Compound	Symmetry	Functional	Calculated energy gap [eV]
CdZn2O3	I-4m2	GW (G₀W₀@PBE)	0.9
Pd7AuIn4	P-6m2	r2SCAN meta-GGA	0.0